Simulation summary

r²SCAN+rVV10 run on C11H10O3 (P21, no. 4) finished: first-neighbor distance r(C–H) = 1.08 angstrom, first-neighbor distance r(C–O) = 1.21 angstrom, dNN(C–C) = 1.35 angstrom
r²SCAN run on Sm2Pt6P3 (I41/amd) finished: first-neighbor distance r(Pt–P) = 2.33 angstrom, first-neighbor distance r(Sm–P) = 3.05 angstrom